PET-OMat-S (machine-learned potential) gives a nanosheet of germanium selenide (-1.5% biaxial strain in its plane) a lowest optical phonon at the zone centre (negative if imaginary) of 70.05 cm⁻¹. GGA-PBEsol predicts that MoSiTi [P-62m] has an energy of formation of -0.63 eV/atom.